First-principles data

When tetragonal Hf<sub>2</sub>Zr<sub>2</sub>CN<sub>3</sub> (space group P4/mmm) is calculated with DFT (PBEsol), the density is 10.43 g/cm³, the mean distance to the nearest neighbour is 2.276 Å, the lattice constant a is 4.557 Å, the lattice constant c is 4.553 Å and the mean distance from the Zr site to its 6 nearest neighbours is 2.278 Å.